First-principles data

| formula | system | theory | remark | result |
|---|---|---|---|---|
| HfO2 (amorphous, 6.7 surface OH per nm²) | O atom (in CO2; bonded to C; accepting an H bond from O) of reacted CO2 (turned into CHO3 (with OH from the slab, on Hf)), areal coverage of 0.84 per square nanometer | r2SCAN ΔSCF on r2SCAN+rVV10 geometries | its lab check passed, but had no case like this; one small patch, and a learned potential made the glass; other products may be lower | core-level O 1s binding energy (from the vacuum level of the adsorbate-free surface, calibrated to one measured line) 535.89 eV; core-level O 1s binding-energy shift (relative to the substrate's own line) 1.54 eV; initial-state part of the O 1s shift (relative to the substrate's own line) 0.03 eV; final-state (screening) part of the O 1s shift (relative to the substrate's own line) 1.51 eV |
| amorphous SiO2 with 4.1 OH per nm² | surface O atom (bonded to 2 Si; 2.8 Å below the surface's top heavy atom; one of 14 alike) | r2SCAN ΔSCF on r2SCAN+rVV10 geometries | its lab check passed, but had no case like this; one small patch, and a learned potential made the glass; the surface is metastable, as it has a lower form | core-level O 1s binding energy (from the vacuum level, calibrated to one measured line) 538.15 eV; core-level O 1s binding-energy shift (relative to the substrate's own line) -0.05 eV; initial-state part of the O 1s shift (relative to the substrate's own line) -0.14 eV; final-state (screening) part of the O 1s shift (relative to the substrate's own line) 0.09 eV |
| InGaZnO4 (amorphous, 6.9 surface OH per nm²) | surface O atom (bonded to H and In, and to Mg of the adsorbate; 0.1 Å above the adsorbate-free surface's top heavy atom) beside the adsorbed product of the step O-Mg(C5H5)* + H2O → O-Mg(OH)* + CpH (earlier: MgCp2 binds at O-H and loses Cp as CpH), areal coverage of 0.86 per square nanometer | HSE06 ΔSCF on r2SCAN+rVV10 geometries | its lab check passed, but had no case like this; one small patch, and a learned potential made the glass; the surface is metastable, as it has a lower form; the product may have lower forms | core-level O 1s binding energy (from the vacuum level of the adsorbate-free surface, calibrated to one measured line) 536.21 eV; core-level O 1s binding-energy shift (relative to the substrate's own line) 1.67 eV |
| clean α-Al2O3(0001) | surface O atom (bonded to 5 Al; 2.2 Å below the adsorbate-free surface's top heavy atom) beside reacted ZnMe2 (split into CH3Zn (on O) and CH3 (on Al)), areal coverage of 0.73 per square nanometer | HSE06 ΔSCF on r2SCAN+rVV10 geometries | its lab check passed, but had no case like this; other products may be lower | core-level O 1s binding energy (from the vacuum level of the adsorbate-free surface, calibrated to one measured line) 535.56 eV; core-level O 1s binding-energy shift (relative to the substrate's own line) 0.33 eV |